La<sub>3</sub>Ag<sub>2</sub>Zn<sub>3</sub> (Cmcm) / r2SCAN / states at the Fermi level: 0.97 per eV per atom
Ca2Ag3Ga (Cm) / r2SCAN / states at the Fermi level: 0.55 per eV per atom